Simulation summary

Calculations on a slab cut parallel to the (10-10) plane of Nb2RuAl3 (ca. 13 Å thick, in the ordered crystal's own setting, outermost Al sites occupied by Si) with HSE06 yield a density of states within about 0.2 eV of the Fermi energy of 0.454 states/eV per atom. With r²SCAN, we obtain for HfZrW2C4 (C2/m, no. 12) an atomic volume of 11.4 Å^3/atom. With PBEsol, we obtain for AuSn3Sb (P21/c) a theoretical electronic band gap of 0.00 eV. With r²SCAN, we obtain for the (11-20) surface of KBaSb (P63/mmc) (6.0 Å film) an ionization potential (IP) of 2.52 eV.